Calculated properties

When the (201) face of LaIr$_2$Ge$_2$ [P4/nmm] is calculated with r²SCAN+rVV10, the WF is 3.68 eV.